Simulation summary

Sc4O2S3 [P63/mmc]
functional: r²SCAN
width of the photon-energy interval showing hyperbolic behaviour: 0.16 eV
chroma √(a*² + b*²): 8
CIELAB L*: 47
CIELAB red–green component: 6
b* (yellowness/blueness): 5
lowest plasma energy ħω_p over all polarisations: 0.43 eV

LiIn₂ [Immm, orthorhombic]
functional: r²SCAN
width of the photon-energy interval showing hyperbolic behaviour: 0.00 eV
chroma √(a*² + b*²): 5
CIELAB L*: 86
CIELAB red–green component: -1
b* (yellowness/blueness): -5
lowest plasma energy ħω_p over all polarisations: 3.43 eV

Y₃N₂ [R3̄m, rhombohedral]
functional: r2SCAN+rVV10
width of the photon-energy interval showing hyperbolic behaviour: 0.06 eV
chroma √(a*² + b*²): 14
CIELAB L*: 58
CIELAB red–green component: 5
b* (yellowness/blueness): 14
lowest plasma energy ħω_p over all polarisations: 1.85 eV

Sn₂NbSe₂ [P6₃/mmc, hexagonal]
functional: r²SCAN
width of the photon-energy interval showing hyperbolic behaviour: 0.06 eV
chroma √(a*² + b*²): 4
CIELAB L*: 78
CIELAB red–green component: 4
b* (yellowness/blueness): 3
lowest plasma energy ħω_p over all polarisations: 2.21 eV